DFT results

S₂Se₄Ti₃ in P-3m1
functional: DFT-r2SCAN
remark: doubtful: it includes the strain energy of another functional's geometry
formation energy from the elements: -1.37 eV per atom

MnTiF6 in P-1
functional: DFT-HSE06
formation energy from the elements: -3.39 eV per atom